gas-phase ion-pair production with cation rearrangement (e⁻ + SnHI2 → SnI2⁺ + H⁻ + e⁻) was studied in CCSD(T)//ωB97X-D3(BJ) (remark: not checked against measurements), where its thermochemical threshold at 0 K equals 9.22 eV.